Crystal & Space group & Case & Functional & Energy relative to the unstrained cell [meV/atom] & Mean in-plane stress, positive in tension [GPa] \\
\hline
RbK2H2F & I4/mmm & -0.75% biaxial strain in the (001) plane & LAK & 0.650 & -0.457 \\